Computed values

Calculations on TlGeTe₃ (space group P2₁/m) (at 1.5 GPa) with r2SCAN (remark: doubtful: the cells may differ in a second way, such as a distortion that only some of them made, so their differences needn't come from the stated change) yield a calculated density of 7.348 g cm⁻³, a mean nearest-neighbour (NN) spacing of 2.992 Å, a distance from tellurium to the closest atom in its first coordination shell of 2.852 Å, a distance from Te to its farthest first-shell neighbor of 3.624 Å and a volumetric strain of -6.248 %.

Calculations on Cu₃AsS₄ (space group Pmm2) with r2SCAN yield a calculated density of 4.462 g cm⁻³ and a mean nearest-neighbour (NN) spacing of 2.255 Å. As measured, Cu3AsS4 (enargite, Pmn21) has a density of 4.37 g/cm³.

With r2SCAN, we obtain for Au2SiSe3 (space group Cmc21) a calculated density of 6.799 g cm⁻³, a mean nearest-neighbour (NN) spacing of 2.341 Å, a unit-cell edge length a of 12.73 Å, a b of 8.246 Å, a length of lattice vector c of 6.130 Å and a ⟨d⟩ from the Au site to its 4 NNs of 2.759 Å.

With r2SCAN, we obtain for IrGe (space group P63mc) a calculated density of 10.63 g cm⁻³, a mean nearest-neighbour (NN) spacing of 2.375 Å, a unit-cell edge length a of 3.875 Å, a length of lattice vector c of 6.364 Å and a d_min(Ir–any atom) of 2.375 Å.